Calculated properties

With r2SCAN+rVV10, we obtain for Sn4SbTe7 [No. 164] a small-sphere absorption in water over the 400–700 nm range of 10 μm²/μm³ and a small-sphere absorption in water over the 700–1350 nm range of 4.3 μm²/μm³. With r2SCAN meta-GGA, we obtain for Y3RhPt2ZnSn2 [No. 38] a small-sphere absorption in water over the 400–700 nm range of 13 μm²/μm³ and a small-sphere absorption in water over the 700–1350 nm range of 7.4 μm²/μm³. Calculations on Ra2ZnReO6 [No. 225] with r2SCAN meta-GGA yield a small-sphere absorption in water over the 400–700 nm range of 1.3 μm²/μm³ and a small-sphere absorption in water over the 700–1350 nm range of 0.22 μm²/μm³. Calculations on LaTiIr [No. 129] with r2SCAN meta-GGA yield a small-sphere absorption in water over the 400–700 nm range of 14 μm²/μm³ and a small-sphere absorption in water over the 700–1350 nm range of 6.0 μm²/μm³. With r2SCAN meta-GGA, we obtain for HoB4 [No. 127] a small-sphere absorption in water over the 400–700 nm range of 21 μm²/μm³ and a small-sphere absorption in water over the 700–1350 nm range of 8.3 μm²/μm³. Calculations on D022 NbAl3 [No. 139] with r2SCAN meta-GGA yield a small-sphere absorption in water over the 400–700 nm range of 6.3 μm²/μm³ and a small-sphere absorption in water over the 700–1350 nm range of 1.7 μm²/μm³. Calculations on Sc4Ru3Al [No. 123] with r2SCAN meta-GGA yield a small-sphere absorption in water over the 400–700 nm range of 14 μm²/μm³ and a small-sphere absorption in water over the 700–1350 nm range of 7.0 μm²/μm³. With r2SCAN meta-GGA, we obtain for Fe4Ga [No. 87] a small-sphere absorption in water over the 400–700 nm range of 17 μm²/μm³ and a small-sphere absorption in water over the 700–1350 nm range of 5.9 μm²/μm³. With r2SCAN meta-GGA, we obtain for Sc2IrZn [No. 225] a small-sphere absorption in water over the 400–700 nm range of 17 μm²/μm³ and a small-sphere absorption in water over the 700–1350 nm range of 8.9 μm²/μm³. With r2SCAN meta-GGA, we obtain for CrMnCo2 [I4/mmm] a small-sphere absorption in water over the 400–700 nm range of 9.2 μm²/μm³ and a small-sphere absorption in water over the 700–1350 nm range of 3.4 μm²/μm³. Calculations on Sr2AuGe2 [C2/m] with r2SCAN meta-GGA yield a small-sphere absorption in water over the 400–700 nm range of 15 μm²/μm³ and a small-sphere absorption in water over the 700–1350 nm range of 6.7 μm²/μm³. With r2SCAN meta-GGA, we obtain for BaV2As2 [No. 139] a small-sphere absorption in water over the 400–700 nm range of 14 μm²/μm³ and a small-sphere absorption in water over the 700–1350 nm range of 8.7 μm²/μm³. Calculations on Li2RhSi2 [No. 166] with r2SCAN meta-GGA yield a small-sphere absorption in water over the 400–700 nm range of 16 μm²/μm³ and a small-sphere absorption in water over the 700–1350 nm range of 12 μm²/μm³. With r2SCAN meta-GGA, we obtain for Zr3NiSb7 [No. 62] a small-sphere absorption in water over the 400–700 nm range of 9.9 μm²/μm³ and a small-sphere absorption in water over the 700–1350 nm range of 3.5 μm²/μm³. With r2SCAN meta-GGA, we obtain for Ca2Rh4Sb3As [P-4m2] a small-sphere absorption in water over the 400–700 nm range of 26 μm²/μm³ and a small-sphere absorption in water over the 700–1350 nm range of 6.6 μm²/μm³. With r2SCAN meta-GGA, we obtain for LaYB12 [No. 123] a small-sphere absorption in water over the 400–700 nm range of 9.9 μm²/μm³ and a small-sphere absorption in water over the 700–1350 nm range of 27 μm²/μm³.